First-principles data

harmonic transition-state theory on RPBE//rev-vdW-DF2 run on formation of Ru(CO)₃* and CO* from Ru(CO)₄* on ruthenium (0001) precovered with NH at an areal density of 7.9 × 10¹⁴ cm⁻², 1.02 nm² cell (remark: a ligand is bound by another atom than usual; the layer rearranges into a higher form than its reference, and a lower one may exist; may be too fast, as any rise to the separated fragments isn't counted) finished: log10(kf/s⁻¹) at 200 °C = 13.0, log10(kf/s⁻¹) at 300 °C = 13.1, log10(kf/s⁻¹) at 400 °C = 13.1
PBEsol run on bare silicon (001) surface with a 2×1 reconstruction, band of the twist of SiH2 bonded to C and Ge (mixed with the rock of CH3 bonded to Si; one mode per cell) at the reacting site after the step SiH3CH3(g) → SiH2CH3* + H* (at the two atoms of one dimer (bare Si and bare Ge)), 2.4 nm² cell (remark: not checked against measurements; the product may have lower forms) finished: infrared intensity I⊥ (per cell, field perpendicular to the surface plane) = 0.1 km/mol
transition-state theory on RPBE with r2SCAN+rVV10's prefactor run on lone Cr adatom on stepped Ag(111) at the B step (triangular microfacet) (remark: the same calculation in r2SCAN+rVV10 missed its lab check on barriers; only a scale, as the barrier is under 3 kT) finished: rate constant k(25 °C) per path for terrace hops = 5.3e+11 s⁻¹, rate constant k(100 °C) per path for terrace hops = 6.5e+11 s⁻¹, rate constant k(250 °C) per path for terrace hops = 8.4e+11 s⁻¹, rate constant k(400 °C) per path for terrace hops = 9.6e+11 s⁻¹
PBE0-D3(BJ)/SMD//B3LYP-D4 run on Ti silicate Ti-O scission by H₂O₂(aq) (cluster model Ti(OSiH₃)₂(OH)-OSiH₃, no O-O scission), 3 further explicit waters, etchant at 1 mol/L, a path on which the metal first binds the new group (remark: this method missed its lab check; the metal has fewer neighbors than in many solids, so may react far more easily than its film; the metal may hold too few waters; ωB97M-V's barriers on metals are below measured ones; forms with a further bridge, which can be much lower, were left out) finished: largest free energy barrier at 25 °C measured from the reactants or any preceding minimum = 43.9 kJ/mol, log10(k_Eyring/s⁻¹) per bond at 25 °C with 1 mol/L etchant = 5.1
HSE06 run on α-quartz SiO2 (P3221), As on Si's site next to a vacancy of Si, in its lowest form at each charge (remark: the supercell may bias an open shell's anisotropy; depends on the cell's size; not checked against measurements) finished: rate of change of formation energy with (001) in-plane biaxial tensile strain at charge 0 = -15 meV/%, rate of change of the formation energy with uniaxial-stress tensile strain along [100], q = 0, lowest value over orientations = -48 meV/%, highest slope of formation energy vs. tensile strain among defect orientations, uniaxial stress along [100], charge 0 = 69 meV/%
r2SCAN+rVV10 on rev-vdW-DF2 geometries run on bare Ta(110), ordered monolayer of the carboxylic acid C5H10O2 (R-COOH → RCOO* + ½ H2, R = butyl), 3.72 molecules per nm², 2 per cell (remark: not checked against measurements; a carboxylate has bent over, and binds through its carbon too) finished: average reaction energy per adsorbate (uncoated surface and gas as reference, negative = favourable) = -4.11 eV
rev-vdW-DF2 run on Rh(cyclo[CCHCHCHCH]) adsorbed on Al/Rh-terminated RhAl(110) precovered with 4.9 AlCl per nm², 1.01 nm² cell (remark: an adsorbed state may be short-lived) finished: net QTAIM charge on the adsorbate = -1.87 e, work function change upon adsorption, ΔΦ = -0.82 eV, highest harmonic vibrational frequency of the adsorbate = 3150 cm⁻¹
r2SCAN run on GaN, B–B defect pair (B_Ga–B_Ga), charge +1, C1 symmetry (remark: further local modes may be missing) finished: mean B–N distance over 3 neighbors of the defect B with the shorter nearest-N distance = 1.525 angstrom, average distance to 3 neighbouring N atoms from the defect B whose closest N is further away = 1.630 angstrom, net integrated spin magnetization = 1 Bohr magnetons
r2SCAN run on Pb (Fm-3m), (100) surface, 17.5 Å slab, relaxed in the 1×1 cell, cut between atomic planes 2.50 Å apart finished: work function φ = 3.87 eV; vs experimental value: work function 4.01 eV ((100) face)
B3LYP-D4/C-PCM run on reaction intermediate of HF attack, with H₃O⁺, on the Ge-O bond of the SiGe model cluster Ge(SiH₃)₃-OH in water, 3 further explicit waters, etchant at 1 mol/L, its parts already together, associative path; at this point: adduct finished: length of the Ge–O bond to the leaving group = 2.481 angstrom, interatomic distance between Ge and F in the new bond = 1.953 angstrom, angle between the newly bound group and the leaving group at the reaction center = 179 deg
r2SCAN-D4//ωB97X-D3(BJ) run on gas-phase reaction of NiCl₂ with H₂S giving the oxidative-addition product NiH(SH)Cl₂ (remark: the same calculation in ωB97M-V missed its lab check on transition metals' reaction enthalpies; spin-contaminated; a species has a lower, rearranged form) finished: H(products) − H(reactants) at 298 K = 126.7 kJ/mol
r2SCAN run on Ti (P6₃/mmc, No. 194), vacancy-mediated migration of Rh, on Ti's site, paired with a vacancy of Ti (remark: not checked against measurements) finished: solute–vacancy binding energy (positive = attractive) = 0.26 eV
RPBE on r2SCAN geometries run on TiC (Fm-3m, No. 225), Na in solid solution, rich limits set by the pure elements or spontaneous vacancies, ignoring other compounds (remark: the same calculation in r2SCAN missed its lab check; this route is in doubt) finished: equilibrium activation energy for diffusion by the Ti vacancy mechanism, relative to its most stable site (Ti-rich limit) = 6.02 eV, equilibrium activation energy Q for diffusion via Ti vacancies in the C-rich limit, measured from its lowest-energy site = 5.52 eV
ωB97X-D3(BJ) run on gas-phase reaction Hf(CH3O)3Cp + Si(OH)2(OSiH3)2 → Hf(OSi(OH)(OSiH3)2)(CH3O)2Cp + CH3OH, second reactant: a molecular model of a geminal silanol; surface modeled: silica finished: reaction entropy change ΔS at 298 K and a pressure of 1 bar = -49.1 J/(mol K)
LAK on r2SCAN geometries run on amorphous In-Ga oxide (In:Ga = 2:1), Ga atom (bonded to 4 O; 3.02 Å from the defect) at interstitial H (charge -1; as H on metal; nearest metals In at 1.8 Å, In at 1.8 Å, Ga at 3.0 Å, Ga at 3.1 Å and In at 3.3 Å) (remark: such values missed their lab check; a learned potential made the glass; usually not the lowest form at this charge) finished: ⁷¹Ga quadrupole coupling C_Q (eQV_zz/h) = -14.1 MHz
r2SCAN run on amorphous indium gallium zinc oxide with an atomic ratio of In:Ga:Zn = 2:1:3, Ga atom (bonded to 4 O; 2.53 Å from the defect) at an O vacancy holding two H (charge 0; as two H on metals; the missing O was bonded to 1 Ga and 3 Zn; nearest metals Zn at 1.9 Å, Zn at 2.0 Å, Zn at 2.5 Å, Ga at 3.2 Å and Zn at 3.3 Å) (remark: not checked against measurements; a learned potential made the glass; with the core hole its sign may differ) finished: Ga 1s BE shift (initial state only) vs. mean Ga BE of the defect-free film = -0.20 eV, initial-state Ga 1s core-level binding energy shift relative to the same atom in the defect-free structure = 0.00 eV